Computed values

We ran GGA-PBEsol on LiLaPtSn (F-43m) (on the lattice of LiScPtSn) and found that its calculated energy band gap is 0.8 eV.

When Ca4NSbTe (Cmcm) is calculated with GGA-PBEsol, the average electron effective mass is 0.28 mₑ.